{"formula": "Hf2TiVO8", "sg": "C2/m", "xc": "r²SCAN", "largest local magnetic moment (spin contribution) [μB]": 0.993}
{"formula": "Mn3TeO6", "sg": "R-3", "xc": "r²SCAN", "remark": "not the ground state", "largest local magnetic moment (spin contribution) [μB]": 4.540}
{"formula": "NbV", "sg": "Pm-3m", "xc": "rSCAN", "remark": "doubtful", "largest local magnetic moment (spin contribution) [μB]": 1.000}
{"formula": "chromium tantalate", "sg": "Pmn21", "case": "FM state", "xc": "PBEsol", "largest local magnetic moment (spin contribution) [μB]": 2.282}